First-principles data

With HSE06, we obtain for GaRh₃ (P6₃/mmc, #194) an average DOS within approximately ±0.2 eV of the Fermi level of 0.497 states/eV per atom, a Hill-averaged shear modulus GH of 62.15 GPa, an E_Hill of 171.9 GPa, a second-order elastic constant C11 of 348.5 GPa, a second-order elastic constant C12 of 229.0 GPa and a second-order elastic constant C13 of 148.6 GPa.
With MS-B86bl, we obtain for CCo₂ (Pnnm, #58) ((001) in-plane biaxial strain of -1.5%) an average DOS within approximately ±0.2 eV of the Fermi level of 0.872 states/eV per atom, a strain energy Es of 5.613 meV/atom and an average in-plane stress (σxx + σyy)/2 (tensile > 0) of -6.889 GPa.
Calculations on Nb2W2TiC5 (P3m1) with HSE06 yield an average DOS within approximately ±0.2 eV of the Fermi level of 0.302 states/eV per atom.
Calculations on C40 Ge₂Ta (under +0.75% shear between [0001] and [1-100]) with EV93 yield an average DOS within approximately ±0.2 eV of the Fermi level of 0.368 states/eV per atom.